When hexagonal Zr6BSn2 [#189] is calculated with LAK (remark: doubtful: it includes the strain energy of another functional's geometry), the enthalpy of formation is -0.47 eV per atom.